| Crystal | Symmetry | System | Method | Remark | Result |
|---|---|---|---|---|---|
| Cu3V2Sb4 | P63/mmc | -0.75% uniaxial strain along [1-100] | SevenNet-0 (machine-learned potential) | - | energy relative to the unstrained cell 0.308 meV/atom; uniaxial stress, positive in tension -0.708 GPa |
| GeSiO<sub>4</sub> | P2/m | - | PBE+D3(BJ) | doubtful: it includes the strain energy of another functional's geometry | energy relative to the Pmn21 order -4.067 meV/atom |
| NaGdSSe | R3m | +3% biaxial strain parallel to (0001) | DFT-PBEsol | - | volume 24.8 Å³/atom |
| RbLiMgF<sub>4</sub> | P4/mmm | under 8 GPa pressure | GW (G0W0 from PBE) | - | calculated band gap 9.69 eV |